An atomically thin sheet of tin nickel fluoride (Sn2NiF6) was studied in r²SCAN, where its largest single-site spin moment (m_max) equals 1.754 μ_B.
Within HSE06, the (0001) hexagonal ErH3O3 surface in P6_3/m (film thickness 3.5 Å) (remark: not the ground state) is found to have a net magnetization of 0.43 μ_B/atom.
GeTiTe3 in R-3 was studied in rVV10+SOC, where its density of states within about 0.2 eV of the Fermi energy equals 0.668 states/eV per atom, its largest single-site spin moment (m_max) equals 0.191 μ_B and its magnitude of the largest atomic orbital magnetic moment equals 0.009 μ_B.
Within vdW-DF-cx, a (001) slab of orthorhombic Ti3ZnAl intermetallic in Cmcm (film thickness 7.8 Å) (remark: doubtful: it includes the strain energy of another functional's geometry) is found to have a surface energy σ of 2.05 J/m².